Computed values

According to optB86b-vdW, the (100) surface of HfTiSe4 [P2/m] has a vacuum work function of 5.5 eV.